First-principles data

According to DFT (r2SCAN), the TiRuPtAl (110) surface in P4mm, tetragonal (4.4 Å film) has a near-Fermi-level density of states (DOS, window half-width ≈ 0.2 eV) of 0.624 states/eV per atom.

At the MACE-MPA-0 (machine-learned potential) level, In₄PAsSb₂ in P3m1, trigonal shows an elastic stiffness constant C44 of 17.69 GPa, a VRH Poisson's ratio of 0.318, a H_V (empirical estimate) of 2.938 GPa, a longitudinal wave speed c_L in a polycrystal of 3.726 km/s, a polycrystalline transverse sound velocity of 1.925 km/s and an elastic Debye temperature θ_D of 202.2 K.

According to PET-OMat-S (machine-learned potential), a neutral vacant Ba site (next to 4 Ga and 8 Pt) in Ba₂Pt₃Ga in Pmm2, orthorhombic (24-atom cell, from the pure elements) has an E_f of 2.9 eV.

According to PET-OMat-S (machine-learned potential), TaAlCoCu3 in R3m has a volume of 13 Å³/atom.

At the vdW-DF-cx level, Br on the O site (next to 1 V) in cubic zirconium vanadate in Pa3̄, cubic (1 in 28) shows a total spin magnetic moment of the cell of 0.995 Bohr magnetons and a highest spin magnetic moment among all atomic sites of 0.753 Bohr magnetons.

According to DFT-PBEsol, Lu on the Ba site (site 2 of 2) in six-layer hexagonal barium ruthenate (1 in 6) has a substitutional energy of 0.0 eV.

At the DFT (LDA) level, the SrHfPt (100) surface in P4/nmm, tetragonal (9.3 Å film) shows a calculated band-gap energy of 0.0 eV.

At the optB88-vdW level, Al on the Ga site in Sc₂Cu₃Ga in R3̄m, rhombohedral (1 in 4) shows a near-Fermi-level density of states (DOS, window half-width ≈ 0.4 eV) of 0.855 states/eV per atom.

According to HSE03+SOC, the (100) surface of AuAl in I4/mcm (13.1 Å film) (remark: doubtful: it includes the strain energy of another functional's geometry) has a surface energy γ of 0.7 J/m².

According to TM, Cd on the In site (site 2 of 3) in In₃B₃P₅As in P3m1, trigonal (1 in 9) has a near-Fermi-level density of states (DOS, window half-width ≈ 0.4 eV) of 0.131 states/eV per atom.

According to hybrid DFT (HSE06), Sc on the La site in LaSb₅O₁₂ in R3̄m, rhombohedral (1 in 4) has a calculated largest spacing between adjacent energy levels near the Fermi level of 4.388 eV and a calculated E_LUMO − E_HOMO of 4.388 eV.

At the DFT-PBEsol level, the (11-20) surface of RuNi3Cu2 in P3m1 (7.6 Å film) shows a near-Fermi-level density of states (DOS, window half-width ≈ 0.2 eV) of 1.348 states/eV per atom, a spin polarisation near the Fermi level of -45.52 % and a highest spin magnetic moment among all atomic sites of 0.749 Bohr magnetons.

At the DFT (r2SCAN) level, Mg3Y4Ga in P4/mmm shows a cell parameter a of 3.736 angstrom and a c of 15.07 angstrom.

According to PET-MAD-S 1.6 (machine-learned potential), Na on the Ca site (site 2 of 2) in Ca₂ScAgTe₄ in P2/m, monoclinic (1 in 8) has a substitutional energy of 1.7 eV.

According to DFT (r2SCAN), CrPt in P4/mmm (remark: not the ground state) has a near-Fermi-level density of states (DOS, window half-width ≈ 0.4 eV) of 1.080 states/eV per atom, a spin polarisation near the Fermi level of 24.55 % and a highest spin magnetic moment among all atomic sites of 1.738 Bohr magnetons. In the lab, CrPt (CuAuI type, P4/mmm) shows an ordered moment of 2.24 μB (for Cr, 300 K, atomically ordered).

At the DFT (r2SCAN) level, SrPdGe₃ in I4mm, tetragonal shows a cell parameter a of 4.495 angstrom and a c of 10.23 angstrom. As measured, it has a = 4.468, c = 10.286 Å (BaNiSn3 type, powder, X-ray Rietveld refinement).